First-principles data

Calculations on the band of the O-H stretch of OH bonded to Ga and In (2 modes per cell) on a-InGaZnO₄ terminated by OH at an areal density of 6.9 nm⁻² (1.2 nm² cell) with DFT (PBEsol) (remark: such values missed their lab check in r2SCAN+rVV10; one small patch, and a learned potential made the glass) yield a harmonic wavenumber (intensity-weighted mean) of 3683 cm-1.
With RPBE, we obtain for the S_{Ge}–N_{Ge} complex in germanium (at the measured lattice, charge +1, C3v symmetry, local vibrational mode: the only one, 2-fold degenerate) a harmonic wavenumber (64-site cell, one k-point) of 568 cm-1.
Calculations on the band of the bend of OH bonded to Si (mixed with the Si-O stretch of OH bonded to Si; 3 modes per cell) at the reacting site after the step O-H* + O-HfCl3* → (O)2HfCl2* + HCl (earlier: HfCl4 binds at O-H and loses Cl as HCl) on a-SiO₂ terminated by OH at an areal density of 4.1 nm⁻² (1.5 nm² cell) with DFT (PBEsol) (remark: such values missed their lab check in r2SCAN+rVV10; one small patch, and a learned potential made the glass; the product may have lower forms; less sure, as it couples to atoms that were held) yield a harmonic wavenumber (intensity-weighted mean) of 852 cm-1.
With r2SCAN+rVV10, we obtain for the band of the Si-H stretch of SiH bonded to three Si (one mode per cell) at the reacting site after the step SiH3* → SiH* + H2(g) (at two bonded surface atoms (Si-SiH3 and Si-H)) on H/Si(110) (H-capped everywhere but the reacting site) (1.3 nm² cell) (remark: the product may have lower forms) a harmonic wavenumber of 2160 cm-1, an anharmonic wavenumber (Morse estimate) of 2081 cm-1 and a harmonic wavenumber with D in place of H of 1553 cm-1.
With r2SCAN+rVV10, we obtain for a gain peak (mostly the umbrella of CH3 bonded to Si) in the infrared difference spectrum (after less before, reacting groups only, field normal to the surface, 20 cm-1 line width) of the step Si-H* + SiMe3(NMe2) → Si-SiMe3* + HNMe2 on hydrogen-terminated Si₀.₅Ge₀.₅(100) (2×1 reconstruction, one hydrogen atom at each end of every dimer) (1.2 nm² cell) (remark: one random arrangement of the alloy; the product may have lower forms) a harmonic wavenumber of 1262 cm-1.
Calculations on the Oᵢ–C_{Si} complex in 4H-silicon carbide (4H polytype, charge 0, C1 symmetry, local vibrational mode: the 2nd highest of 6) with RPBE at r2SCAN's lattice (remark: may lie within the host's longitudinal optical band) yield a harmonic wavenumber of 990 cm-1.
Calculations on the band of the Mo-Cl stretch of Cl bonded to Mo (mixed with the skeletal bend at Mo bonded to Cl and three O; one mode per cell) at the reacting site after the step O-H* + MoO2Cl2 → O-MoO2Cl* + HCl on hydroxylated bixbyite In2O3(111), with 3.4 bridging OH per nm² (1.8 nm² cell) with rev-vdW-DF2 (remark: such values missed their lab check in r2SCAN+rVV10; the product may have lower forms) yield a harmonic wavenumber of 440 cm-1.
With RPBE at r2SCAN's lattice, we obtain for the C_{Si}–C_{Si} complex in beta-silicon nitride (P6₃/m, no. 176) (charge +1, Cs symmetry, local vibrational mode: the 3rd highest of 5, in a phonon gap) (remark: its lab check passed, but had no case like this) a harmonic wavenumber of 792 cm-1.
Calculations on N on O's site next to O on N's site in Si2N2O (Cmc21) (charge 0, C1 symmetry, local vibrational mode: the highest of 2, an asymmetric Si-N-Si stretch) with RPBE at r2SCAN's lattice (remark: its lab check passed, but had no case like this) yield a harmonic wavenumber of 1304 cm-1.
With RPBE at r2SCAN's lattice, we obtain for the Oᵢ–Sn_{Hf} complex in monoclinic hafnia (charge +2, C1 symmetry, local vibrational mode: the only one) (remark: its lab check passed, but had no case like this; may lie within the host's longitudinal optical band) a harmonic wavenumber of 791 cm-1.
Calculations on the band of the in-plane vibration of H bonded to three Ru (the higher in wavenumber of 2 such; one mode per cell) at the reacting site before the step Me* + H* → CH4 (earlier: CH4 dissociates at a bond to H) on bare (0001)-oriented Ru (1.0 nm² cell) with DFT (PBEsol) (remark: such values missed their lab check in r2SCAN+rVV10) yield a harmonic wavenumber of 915 cm-1.
With r2SCAN meta-GGA, we obtain for the Ga_{Al}–C_{Al} complex in α-aluminum oxide (charge +1, C1 symmetry, local vibrational mode: the 2nd highest of 3) (remark: its lab check passed, but had no case like this) a harmonic wavenumber of 1394 cm-1 and a harmonic wavenumber (¹³C in place of ¹²C at the defect's C) of 1353 cm-1.
With RPBE at r2SCAN's lattice, we obtain for a Cᵢ center in monoclinic gallium(III) oxide (charge 0, at a 3-fold site of O, C1 symmetry, local vibrational mode: the 2nd highest of 2, an asymmetric Ga-C-Ga stretch) (remark: its lab check passed, but had no case like this) a harmonic wavenumber of 866 cm-1.
With ωB97X-D3(BJ), we obtain for gaseous IrCl2Br⁻ (doublet, anion of: bromodichloroiridium) (remark: a ground state's spin is unsure) a harmonic wavenumber (mode 1 of 6 in ascending order) of 70 cm-1, a harmonic wavenumber (mode 2 of 6 in ascending order) of 81 cm-1, a harmonic wavenumber (mode 3 of 6 in ascending order) of 127 cm-1, a harmonic wavenumber (mode 4 of 6 in ascending order) of 275 cm-1, a harmonic wavenumber (mode 5 of 6 in ascending order) of 344 cm-1 and a harmonic wavenumber (mode 6 of 6 in ascending order) of 347 cm-1.